DFT results

DD-RSH-CAM predicts that a Mo atom occupying an Al lattice site in monoclinic ordered Sc0.125Al0.875N (space group Cm, No. 8) (ordered alloy, Wyckoff position 2a, coordinated by 4 N at an average distance of 1.91 Å) has a shortest Mo–N separation, defect charge 0 of 2.04 Å, a displacement of Mo from the lattice site in charge state 0 of 0.27 Å, a shortest Mo–N separation, defect charge -1 of 2.14 Å, a displacement of Mo from the lattice site in charge state -1 of 0.20 Å, a shortest Mo–N separation, defect charge -2 of 2.07 Å and a displacement of Mo from the lattice site in charge state -2 of 0.29 Å.

HSE06 gives Mo on B's site in h-BN (space group P63/mmc) a shortest Mo–N separation, defect charge +2 of 1.82 Å, a displacement of Mo from the lattice site in charge state +2 of 1.06 Å, a shortest Mo–N separation, defect charge +1 of 1.88 Å, a displacement of Mo from the lattice site in charge state +1 of 1.15 Å, a shortest Mo–N separation, defect charge 0 of 1.97 Å and a displacement of Mo from the lattice site in charge state 0 of 1.24 Å.